DFT results

pristine (001) facet of monoclinic-phase HfO2, ordered monolayer of the phosphonic acid C12H27O3P (R-PO(OH)2 → RPO3H* + H*, R = dodecyl, H* on a surface anion)
functional: rev-vdW-DF2
remark: this kind of calculation missed its lab check; at one density or more, includes a rearrangement of the surface; at one density or more, protons moved, so the layer isn't quite the equation's product
most favorable packing density by energy per molecule (2.53 or 3.79): 2.53 molecules/nm²

HfCl4 adsorbed at the bare (101) facet of anatase-phase TiO2, coverage 0.86 per nm², intact
functional: RPA+rSE@PBEsol//r2SCAN+rVV10
remark: not checked against measurements
adsorption energy (negative if bound): -3.20 eV

amorphous In-Ga-Zn oxide (In:Ga:Zn = 1:3:6), O atom (neighbours Zn at 1.91 Å (which has 3 O), Ga at 1.93 Å (4 O), Zn at 1.99 Å (4 O), Zn at 2.17 Å (4 O); 2.67 Å from the defect) at an O vacancy (charge 0; the missing O was bonded to 1 Ga and 3 Zn; nearest metals Zn at 1.5 Å, Ga at 1.5 Å, Zn at 2.0 Å, Zn at 2.3 Å and Zn at 3.4 Å)
functional: r2SCAN ΔSCF
remark: not checked against measurements; a learned potential made the glass
O 1s core-level binding energy shift relative to the O average in the defect-free film: 0.12 eV

beta-gallia (C2/m), chromium at the gallium position (CrGa), on the Ga site with 4 O neighbours at a mean 1.84 Å, net spin 1 μB at charge +2 and 2 μB at charge +1, in a metastable form at charge +1
functional: DD-r2SCAN
remark: the host also self-traps holes; such barriers missed their lab check, and real ones can be far lower
Marcus activation energy for hole capture by the defect in charge state +1: 0.00 eV

the aqueous cleavage of the Si-O bond of Si(OH)-O at a corner of the cage Si4O6, whose other corners bear H (a cluster model of SiO2) by HF with H3O⁺, 3 further explicit waters, etchant at 1 mol/L, its parts already together, associative path
functional: LC-ωPBE-D3(BJ)/SMD//B3LYP-D4
remark: this method missed its lab check
largest free energy barrier at 25 °C measured from the reactants or any preceding minimum: 50.4 kJ mol⁻¹
log10(k_Eyring/s⁻¹) per bond at 25 °C with 1 mol/L pre-associated etchant: 4.0

N-adatom 2×2 surface of InN(0001), covered with H, reaction In(CH3)3(g) + H* → In(CH3)2* + CH4(g) (exchange with a surface group; the molecule's C atom bonds to the surface group's H atom, and the rest of the molecule stays on the surface) at a surface N adatom, 1.30 nm² cell
functional: transition-state theory on RPBE//r2SCAN+rVV10
remark: not checked against measurements
log10 of the rate in s⁻¹ per unoccupied site for gas-phase reactant at 1 Torr crossing the barrier at 400 °C: -9.5
log10 of the rate in s⁻¹ per unoccupied site for gas-phase reactant at 1 Torr crossing the barrier at 550 °C: -7.6
log10 of the rate in s⁻¹ per unoccupied site for gas-phase reactant at 1 Torr crossing the barrier at 700 °C: -6.3

GaN(0001), with three Cl for every four top Ga atoms, top Ga atom (originally bonded to 3 N and 2 Cl) carrying 1 CH3 (the surface has 1 Cl fewer), 1.05 nm² cell
functional: r2SCAN+rVV10
remark: the polar slab has an unscreened field
Ga Bader charge: 1.52 e
sum of the Bader charges of the ligands: -0.36 e
outward displacement of the Ga atom: 0.12 Å
shortest bond length between the Ga atom and the surface: 1.98 Å
Nb(Ga–surface), remaining: 3

the second transition state in the aqueous cleavage of the Al-O bond of Al(OH)2(H2O)-OSi(OH)3 (a cluster model of a silicate of Al) by acetic acid, 3 further explicit waters, etchant at 1 mol/L, a path on which the metal first binds the new group; at this point: H transfer
functional: ωB97M-V/SMD//B3LYP-D4
WBI(Al–O_leaving): 0.40
net atomic charge of the aluminum centre from intrinsic atomic orbitals: 1.49 e
intrinsic atomic orbital (IAO) charge of the departing oxygen: -0.97 e